First-principles data

near-interfacial oxygen vacancy in the SiO2/GaN(1-100) system, interface 2, depth 3.5 Å into a-SiO2, 2 silicon neighbors / TASK (remark: one site in one model; shallow levels aren't counted) / thermodynamically stable charge state for E_F at the GaN valence band maximum 2 e / lowest-energy charge state with the Fermi level at the GaN CBM 0.00 e
near-interfacial nitrogen vacancy in the Al2O3/GaN(0001) system, 1.5 Å into the GaN from its (0001) gallium-face interface with Al2O3 (interface 1) / HSE06 (remark: one site in one model; shallow levels aren't counted; the defect moves or rebonds away from this site; includes a wider rearrangement of the stack) / thermodynamically stable charge state for E_F at the GaN valence band maximum 3 e / lowest-energy charge state with the Fermi level at the GaN CBM 1 e